Q: What does DFT (PBEsol) give for V4Fe4Bi3Sb (space group P-43m)?
A: The modulus of rigidity (Hill average) is 32.35 GPa, the Young's modulus (Voigt–Reuss–Hill average) is 90.97 GPa, the highest Γ-point phonon frequency of the simulation cell is 315.4 1/cm, the mixing enthalpy with respect to F-43m VFeSb and F-43m VFeBi is 3.315 meV atom⁻¹, the ν_VRH is 0.406 and the polycrystalline longitudinal sound velocity is 4.550 km/s.

Q: What does DFT (PBEsol) give for ordered Cd0.25Zn0.75O (space group Cm)?
A: The modulus of rigidity (Hill average) is 30.06 GPa, the Young's modulus (Voigt–Reuss–Hill average) is 83.71 GPa, the ν_VRH is 0.392, the polycrystalline longitudinal sound velocity is 5.314 km/s and the isotropic aggregate V_S is 2.237 km/s.

Q: What does SevenNet-0 (machine-learned potential) give for Al3GaZn2O8 (space group R-3m)?
A: The modulus of rigidity (Hill average) is 82.77 GPa, the Young's modulus (Voigt–Reuss–Hill average) is 215.6 GPa, the elastic stiffness c11 is 314.3 GPa, the elastic stiffness c12 is 123.6 GPa, the elastic stiffness c13 is 105.6 GPa and the elastic stiffness c33 is 338.9 GPa.

Task: estimate the MACE-MPA-0+D3(BJ) (machine-learned potential) result for GaInY2O6 (space group R3).
Answer: modulus of rigidity (Hill average) 59.70 GPa, Young's modulus (Voigt–Reuss–Hill average) 158.7 GPa, highest Γ-point phonon frequency of the simulation cell 597.6 1/cm, mixing enthalpy with respect to R32 YInO3 and R32 YGaO3 -1.322 meV atom⁻¹, ν_VRH 0.329 and polycrystalline longitudinal sound velocity 6.331 km/s

Q: What does PET-OMat-S (machine-learned potential) give for MnBa2O3 (space group C2/c) (remark: not the ground state)?
A: The modulus of rigidity (Hill average) is 30.35 GPa, the Young's modulus (Voigt–Reuss–Hill average) is 78.72 GPa, the ν_VRH is 0.297, the polycrystalline longitudinal sound velocity is 4.364 km/s, the isotropic aggregate V_S is 2.346 km/s and the Debye temperature from elastic constants is 292.5 K.

Task: estimate the PET-OMat-S+D3(BJ) (machine-learned potential) result for PtSnS4 (space group P2/m).
Answer: modulus of rigidity (Hill average) 31.34 GPa, Young's modulus (Voigt–Reuss–Hill average) 77.17 GPa and ν_VRH 0.231

Q: What does rev-vdW-DF2 give for β-MgCl2 (space group P-3m1)?
A: The modulus of rigidity (Hill average) is 13.16 GPa, the Young's modulus (Voigt–Reuss–Hill average) is 33.15 GPa, the elastic stiffness c11 is 72.65 GPa, the elastic stiffness c12 is 18.48 GPa, the elastic stiffness c13 is 7.63 GPa and the elastic stiffness c33 is 24.93 GPa.

Task: estimate the MACE-MPA-0 (machine-learned potential) result for Ta2LiNaO6 (space group R3).
Answer: modulus of rigidity (Hill average) 70.67 GPa, Young's modulus (Voigt–Reuss–Hill average) 172.7 GPa, highest Γ-point phonon frequency of the simulation cell 916.8 1/cm, mixing enthalpy with respect to R3c LiTaO3 and R3c NaTaO3 18.66 meV atom⁻¹, ν_VRH 0.222 and polycrystalline longitudinal sound velocity 5.346 km/s